Calculated properties

AgCuCdSiTe4 (No. 82), +2% biaxial strain in the (110) plane by mBEEF → E(ε) − E(0) 5.238 meV atom⁻¹, mean in-plane normal stress in the tension-positive convention 1.586 GPa
Cu2GeS2Te (No. 44), +2% uniaxial strain along [010], other dimensions held by SevenNet-l3i5 (machine-learned potential) (remark: without LO-TO splitting) → highest Γ-point phonon frequency 307 cm⁻¹